At the optB88-vdW//rev-vdW-DF2 level, the TiSi2(131) surface step SiClF3(ad) → SiClF2(ad) + F(ad) (Strukturbericht C54, Si/Ti-terminated, cell edges a < b < c) (remark: the same calculation in rev-vdW-DF2 missed its lab check; DFT didn't follow the whole path) shows an activation barrier from the adsorbed reactant of 0.25 eV and an energy of the transition state relative to the gas-phase reactant of -0.44 eV.
At the optB88-vdW//rev-vdW-DF2 level, the reaction CH2N(CH2)CH2C(CH2)O* → CH2C(CH2)O* + CH2NCH2* on Cu(111) (remark: the same calculation in rev-vdW-DF2 missed its lab check) shows an activation barrier from the adsorbed reactant of 0.97 eV.
At the optB88-vdW//rev-vdW-DF2 level, cyclo[C(CH2CH3)(O)CHCHCHCH]* → EtCp* + O* on Ni(111) (remark: the same calculation in rev-vdW-DF2 missed its lab check) shows an activation barrier from the adsorbed reactant of 0.32 eV.
According to optB88-vdW//rev-vdW-DF2, the reaction MoH2Cp2* → MoH2(Cp)* + (Cp)* on Mo(110) precovered with 4.6 H per nm² (A = 1.75 nm²) (remark: the same calculation in rev-vdW-DF2 missed its lab check on clean surfaces' barriers) has an activation barrier from the adsorbed reactant of 0.23 eV and an energy of the transition state relative to the gas-phase reactant of -4.07 eV.
At the RPBE//rev-vdW-DF2 level, the surface reaction cyclo[CH2CH2CH2CH2CH2CH](ads) → cyclo[CH2CH2CH2CH2CHCH](ads) + H(ads) on Ru(10-15) shows an activation barrier from the adsorbed reactant of 0.11 eV.
According to rev-vdW-DF2, the reaction CHOH* → COH* + H* on Si-terminated TaSi2(10-12) (remark: this method missed its lab check; the surface itself rearranges) has an activation barrier from the adsorbed reactant of 0.67 eV.
According to rev-vdW-DF2, the conversion of adsorbed cyclopentadiene to surface-bound cyclopentadienyl and atomic hydrogen on the Al/Co-terminated (110) face of CoAl (remark: this method missed its lab check) has an activation barrier from the adsorbed reactant of 0.81 eV and an energy of the transition state relative to the gas-phase reactant of -1.19 eV.
At the r2SCAN+rVV10//rev-vdW-DF2 level, the reaction NiCp(NO)* → Ni(NO)* + (Cp)* on Ni-terminated δ-Ni2Si(100) (axes b < a < c) (remark: the same calculation in rev-vdW-DF2 missed its lab check) shows an activation barrier from the adsorbed reactant of 1.20 eV and an energy of the transition state relative to the gas-phase reactant of -2.07 eV.
According to r2SCAN+rVV10//rev-vdW-DF2, the dissociation of Al(Me-amd)I* into Al(Me-amd)* and I* on Al/Rh-terminated RhAl(110) (Me-amd: N,N'-dimethylacetamidinate) (remark: the same calculation in rev-vdW-DF2 missed its lab check; a pose with a barely broken bond is lower) has an activation barrier from the adsorbed reactant of 0.00 eV.
According to RPBE//rev-vdW-DF2, CH2N(ads) → HCN(ads) + H(ads) on the Co(0001) surface has an activation barrier from the adsorbed reactant of 0.93 eV.
At the rev-vdW-DF2 level, the reaction (MeCp)* → cyclo[C(CH2)CHCHCHCH]* + H* on Rh(211) (remark: this method missed its lab check) shows an activation barrier from the adsorbed reactant of 0.41 eV.
At the r2SCAN+rVV10//rev-vdW-DF2 level, the elementary step Mo(NH)F3* → MoNF3* + H* on β-Mo2N(001) (Mo/N termination) (remark: the same calculation in rev-vdW-DF2 missed its lab check) shows an activation barrier from the adsorbed reactant of 1.11 eV.
At the RPBE//rev-vdW-DF2 level, the bond scission of adsorbed AlH(CH3)Br that gives AlHBr* and CH3* on the Al-terminated (110) surface of Al3Ta (remark: the top lies below the separated reactants or products) shows an activation barrier from the adsorbed reactant of 0.54 eV and an energy of the transition state relative to the gas-phase reactant of -0.82 eV.
At the RPBE//rev-vdW-DF2 level, the formation of AlH* and N(CH3)3* from AlH(N(CH3)3)* on the (111)-oriented Pt surface (remark: a pose with a barely broken bond is lower) shows an activation barrier from the adsorbed reactant of 0.58 eV.
At the r2SCAN+rVV10//rev-vdW-DF2 level, the reaction cyclo[CH(Si)CHCHCHCH]* → (Cp)* + Si* on Si-terminated ZrSi2(021) (axes c < a < b) (remark: the same calculation in rev-vdW-DF2 missed its lab check; the saddle has no imaginary mode on a rigid slab) shows an activation barrier from the adsorbed reactant of 0.34 eV.
At the rev-vdW-DF2 level, SiF4* dissociation to SiF3* + F* on the Ti5Si3(0001) surface exposing both Si and Ti (remark: this method missed its lab check; the program warned about an electronic state; the barrier may be too low, as DFT didn't follow the whole path) shows an activation barrier from the adsorbed reactant of 0.10 eV and an energy of the transition state relative to the gas-phase reactant of -1.37 eV.
At the optB88-vdW//rev-vdW-DF2 level, the Al–Cl scission reaction Al(C5H7O2)Cl2* → Al(C5H7O2)Cl* + Cl* (C5H7O2 = acac) on Al/Sc-terminated Al3Sc(111) (acac: acetylacetonate) (remark: the same calculation in rev-vdW-DF2 missed its lab check) shows an activation barrier from the adsorbed reactant of 0.37 eV and an energy of the transition state relative to the gas-phase reactant of -1.67 eV.
According to r2SCAN+rVV10//rev-vdW-DF2, the reaction AlH2(iPr-amd)* → AlH(iPr-amd)* + H* on Al/Ni-terminated NiAl(110) (iPr-amd: N,N'-diisopropylacetamidinate) (remark: the same calculation in rev-vdW-DF2 missed its lab check) has an activation barrier from the adsorbed reactant of 0.05 eV and an energy of the transition state relative to the gas-phase reactant of -2.69 eV.
According to r2SCAN+rVV10//rev-vdW-DF2, CH2C_ad → CHC_ad + H_ad on PtSi (011) (Si-terminated, axes b < a < c) (remark: the same calculation in rev-vdW-DF2 missed its lab check; the surface itself rearranges) has an activation barrier from the adsorbed reactant of 0.79 eV.
According to optB88-vdW//rev-vdW-DF2, CH3C(CH2)NH2* dissociation to CH3C(CH2)NH* + H* on the NiSi(111) surface exposing both Ni and Si (remark: the same calculation in rev-vdW-DF2 missed its lab check) has an activation barrier from the adsorbed reactant of 1.28 eV and an energy of the transition state relative to the gas-phase reactant of -0.99 eV.
According to rev-vdW-DF2, the reaction Ru(acac)(CO)2* → Ru(CO)2* + acac* on Al-terminated RuAl(100) (acac: acetylacetonate) (remark: this method missed its lab check; an earlier saddle may be higher) has an activation barrier from the adsorbed reactant of 0.27 eV.
At the RPBE//rev-vdW-DF2 level, the reaction SiCl3N(CH3)2* → SiCl2N(CH3)2* + Cl* on Co/Si-terminated CoSi2(110) (remark: the reactant is unbound in this method, so this means little) shows an activation barrier from the adsorbed reactant of 0.82 eV.
According to rev-vdW-DF2, CHNH* dissociation to HCN* + H* on the CoSi(100) surface exposing both Co and Si (remark: this method missed its lab check) has an activation barrier from the adsorbed reactant of 1.56 eV.
At the r2SCAN+rVV10//rev-vdW-DF2 level, the reaction CNH* → NH* + C* on Si-terminated tetragonal WSi2(112) (remark: the same calculation in rev-vdW-DF2 missed its lab check; the surface itself rearranges; the barrier may be too low, as DFT didn't follow the whole path) shows an activation barrier from the adsorbed reactant of 0.96 eV.